Be2GeO4 (space group I-42d), elements: metals by r²SCAN => energy of the cheapest swap of two unlike atoms 2.20 eV